At the r2SCAN level, Al3LaPdPt3 [P2/m] shows a reflectance at 589 nm of 60.60 %, an index of refraction n for 589 nm light of 2.137, a k at 589 nm of 3.443, an index of refraction n for 193 nm light of 1.718 and a k at 193 nm of 1.605.

According to mBEEF, GeLi4O4 [Cmcm] has a ΔH_f of -2.27 eV per atom.

At the Hartree-Fock level, Cd substituting for Zn (site 1 of 2) in Mg5Zn3O8 [R-3m] (11.1% Cd) (remark: doubtful: the cell isn't fully relaxed) shows a calculated maximum bandgap in the neighbourhood of the Fermi energy of 12.72 eV and a calculated gap between the highest occupied and lowest unoccupied levels of 12.72 eV.

According to r2SCAN, silicon on the gallium site (12-fold site) in Cu4Ga6Y [P-6m2] (5.56% Si) has a unit-cell edge length a of 7.005 Å, a cell parameter along the c axis of 3.953 Å, an average bond length at the dopant site (12 nearest neighbors) of 2.789 Å and a lattice volume change on a per-atom basis of -0.299 %.